Computed values

adlayer of acac on Si-terminated NiSi2(111), 1.15 nm² cell, acac: acetylacetonate | RPBE//rev-vdW-DF2 (remark: not checked against measurements; the surface itself rearranges; a forced packing, past saturation) | coverage-dependent average formation energy per adsorbate, θ = 6.1 nm⁻², relative to CH4, H2O and H2 in the gas phase 7.79 eV
NbSi2(10-12)-Si surface carrying an atomic Nb adlayer, surface cell area 1.53 nm² | optB88-vdW//rev-vdW-DF2 (remark: not checked against measurements) | E_f per adsorbate at 0.7 nm⁻² (average, referenced to bulk Nb) 0.38 eV
CN(ads) on CoSi(100), mixed Co–Si termination, surface cell area 1.17 nm² | optB88-vdW//rev-vdW-DF2 (remark: not checked against measurements; the surface itself rearranges; at best metastable in rev-vdW-DF2) | coverage-dependent average formation energy per adsorbate, θ = 12.8 nm⁻², relative to CH4, NH3 and H2 in the gas phase 3.00 eV
W(110) slab with a N(CH3)2 adsorbate layer, surface cell area 1.14 nm² | rev-vdW-DF2 (remark: a forced packing, past saturation) | coverage-dependent average formation energy per adsorbate, θ = 6.1 nm⁻², relative to CH4, NH3 and H2 in the gas phase 1.31 eV | coverage-dependent average formation energy per adsorbate, θ = 7.0 nm⁻², relative to CH4, NH3 and H2 in the gas phase 1.95 eV
adsorbed N atoms on the Ru/Si-terminated RuSi(110) facet, CsCl prototype, surface cell area 0.97 nm² | optB88-vdW//rev-vdW-DF2 (remark: not checked against measurements; lies above a mixture of thinner and denser layers in rev-vdW-DF2) | integral formation energy per adsorbate at 4.1 nm⁻², referred to gaseous N2 -0.05 eV
atomic Cl adlayer on Si-terminated hexagonal MoSi2(10-11), surface cell area 1.07 nm² | rev-vdW-DF2 (remark: not checked against measurements) | integral formation energy per adsorbate at 0.9 nm⁻², referred to gaseous Cl2 -2.19 eV | integral formation energy per adsorbate at 3.7 nm⁻², referred to gaseous Cl2 -2.01 eV
an adlayer of NH2 on Si-terminated C49-TiSi2(021) (axes a < c < b), 1.36 nm² cell | RPBE//rev-vdW-DF2 (remark: not checked against measurements; the surface itself rearranges; lies above a mixture of thinner and denser layers in rev-vdW-DF2) | ΔEf per adsorbate at 8.8 nm^-2 vs. NH3(g) and H2(g), mean -0.19 eV
Ru(10-15) slab with a CHC adsorbate layer, surface cell area 1.35 nm² | r²SCAN+rVV10//rev-vdW-DF2 (remark: at best metastable in rev-vdW-DF2; a forced packing, past saturation) | ΔEf per adsorbate at 11.8 nm^-2 vs. CH4(g) and H2(g), mean 2.98 eV
layer of Rh adatoms on the Rh(211) surface, surface cell area 1.07 nm² | rev-vdW-DF2 (remark: not checked against measurements) | E_f per adsorbate at 0.9 nm⁻² (average, referenced to bulk Rh) 0.40 eV | E_f per adsorbate at 5.6 nm⁻² (average, referenced to bulk Rh) 0.02 eV | E_f per adsorbate at 11.2 nm⁻² (average, referenced to bulk Rh) 0.02 eV | E_f per adsorbate at 16.9 nm⁻² (average, referenced to bulk Rh) 0.02 eV
Mo(111) slab with an OH adsorbate layer, surface cell area 1.2 nm² | RPBE//rev-vdW-DF2 | ΔEf per adsorbate at 0.8 nm^-2 vs. H2O(g) and H2(g), mean -0.88 eV | ΔEf per adsorbate at 3.3 nm^-2 vs. H2O(g) and H2(g), mean -1.02 eV | ΔEf per adsorbate at 5.8 nm^-2 vs. H2O(g) and H2(g), mean -0.97 eV | ΔEf per adsorbate at 7.5 nm^-2 vs. H2O(g) and H2(g), mean -0.99 eV | ΔEf per adsorbate at 9.2 nm^-2 vs. H2O(g) and H2(g), mean -0.92 eV | ΔEf per adsorbate at 11.6 nm^-2 vs. H2O(g) and H2(g), mean -0.71 eV
an adlayer of CHC on Al-terminated θ-CuAl2(001), 1.46 nm² cell | rev-vdW-DF2 (remark: not checked against measurements; the surface itself rearranges) | ΔEf per adsorbate at 2.7 nm^-2 vs. CH4(g) and H2(g), mean 3.33 eV | ΔEf per adsorbate at 6.2 nm^-2 vs. CH4(g) and H2(g), mean 3.35 eV | ΔEf per adsorbate at 10.9 nm^-2 vs. CH4(g) and H2(g), mean 3.71 eV
layer of N adatoms on the Si-terminated TiSi(210) surface (b < c < a setting), surface cell area 0.97 nm² | RPBE//rev-vdW-DF2 (remark: not checked against measurements; the surface itself rearranges; lies above a mixture of thinner and denser layers in rev-vdW-DF2; may be far too high, as forms that rebuild the surface were set aside) | integral formation energy per adsorbate at 12.3 nm⁻², referred to gaseous N2 -0.44 eV
an adlayer of atomic Si on Ni/Si-terminated NiSi(111), 1.16 nm² cell | r²SCAN+rVV10//rev-vdW-DF2 (remark: not checked against measurements; lies above a mixture of thinner and denser layers in rev-vdW-DF2) | ΔEf per adsorbate at 3.5 nm^-2 vs. SiH4(g) and H2(g), mean -0.49 eV | ΔEf per adsorbate at 5.2 nm^-2 vs. SiH4(g) and H2(g), mean -0.22 eV | ΔEf per adsorbate at 7.8 nm^-2 vs. SiH4(g) and H2(g), mean -0.15 eV | ΔEf per adsorbate at 10.4 nm^-2 vs. SiH4(g) and H2(g), mean -0.10 eV
CH3O* adlayer on HfSi(210) (Si termination, b < c < a), surface cell area 1.07 nm² | optB88-vdW//rev-vdW-DF2 (remark: not checked against measurements; the surface itself rearranges; at best metastable in rev-vdW-DF2) | coverage-dependent average formation energy per adsorbate, θ = 10.3 nm⁻², relative to CH4, H2O and H2 in the gas phase 0.05 eV
an adlayer of atomic Cl on Si-terminated tetragonal WSi2(112), 1.24 nm² cell | RPBE//rev-vdW-DF2 (remark: not checked against measurements; the surface itself rearranges; lies above a mixture of thinner and denser layers in rev-vdW-DF2; may be far too high, as forms that rebuild the surface were set aside) | integral formation energy per adsorbate at 11.3 nm⁻², referred to gaseous Cl2 -1.13 eV
Ir(111) slab with a CH3C adsorbate layer, surface cell area 1.03 nm² | r²SCAN+rVV10//rev-vdW-DF2 | ΔEf per adsorbate at 7.8 nm^-2 vs. CH4(g) and H2(g), mean 1.01 eV | ΔEf per adsorbate at 9.7 nm^-2 vs. CH4(g) and H2(g), mean 1.36 eV
layer of adsorbed SiF on Si-terminated ZrSi2(021) (lattice parameters c < a < b), surface cell area 0.92 nm² | optB88-vdW//rev-vdW-DF2 (remark: not checked against measurements; lies above a mixture of thinner and denser layers in rev-vdW-DF2) | coverage-dependent average formation energy per adsorbate, θ = 13.1 nm⁻², relative to HF, SiH4 and H2 in the gas phase -1.04 eV
an adlayer of atomic Co on Si-terminated CoSi2(111), 1.12 nm² cell | RPBE//rev-vdW-DF2 (remark: not checked against measurements; lies above a mixture of thinner and denser layers in rev-vdW-DF2) | E_f per adsorbate at 10.8 nm⁻² (average, referenced to bulk Co) 0.17 eV
N(CH3)2(ads) on CoAl(110), mixed Al–Co termination, surface cell area 0.91 nm² | RPBE//rev-vdW-DF2 (remark: not checked against measurements; a forced packing, past saturation) | coverage-dependent average formation energy per adsorbate, θ = 6.6 nm⁻², relative to CH4, NH3 and H2 in the gas phase 3.92 eV
adlayer of ScCp on Sc/Si-terminated ScSi(010) (axes c < a < b), surface cell area 1.16 nm² | r²SCAN+rVV10//rev-vdW-DF2 (remark: not checked against measurements; lies above a mixture of thinner and denser layers in rev-vdW-DF2) | ΔEf per adsorbate at 2.6 nm^-2 vs. Sc(s), CH4(g), H2(g), mean 4.53 eV
Al3Ta(110)-Al surface carrying an atomic N adlayer, surface cell area 1.4 nm² | optB88-vdW//rev-vdW-DF2 (remark: not checked against measurements; the surface itself rearranges; at best metastable in rev-vdW-DF2; may be far too high, as forms that rebuild the surface were set aside) | integral formation energy per adsorbate at 11.5 nm⁻², referred to gaseous N2 -1.10 eV | integral formation energy per adsorbate at 12.2 nm⁻², referred to gaseous N2 -1.00 eV
an adlayer of atomic Si on Si-terminated Mo5Si3(110), 1.01 nm² cell | rev-vdW-DF2 (remark: not checked against measurements) | ΔEf per adsorbate at 17.9 nm^-2 vs. SiH4(g) and H2(g), mean -0.10 eV
Cl adatom overlayer on Al/Rh-terminated RhAl(110), surface cell area 1.01 nm² | optB88-vdW//rev-vdW-DF2 (remark: not checked against measurements) | integral formation energy per adsorbate at 8.9 nm⁻², referred to gaseous Cl2 -1.85 eV | integral formation energy per adsorbate at 11.9 nm⁻², referred to gaseous Cl2 -1.37 eV
adlayer of RuCp on Al-terminated RuAl(100), surface cell area 1.61 nm² | rev-vdW-DF2 (remark: not checked against measurements; a forced packing, past saturation; the program warned about an electronic state) | ΔEf per adsorbate at 5.6 nm^-2 vs. Ru(s), CH4(g), H2(g), mean 6.69 eV